First-principles data

Sn(OH)Cl (space group C2/m, #12) by r2SCAN+rVV10 => E_form -1.2 eV atom⁻¹